Calculated properties

Calculations on Cl occupying the oxygen site in underdense a-InGaZnO4 (ρ = 4.75 g cm⁻³) (mean over sites, Fermi level at the conduction band minimum, against ½Cl2 and ½O2) with HISS (remark: a learned potential made the glass; not checked against measurements; some of its traps are shallow in r2SCAN, and may ionise in a larger cell) yield an E_form, charge state -1 of 1.65 eV.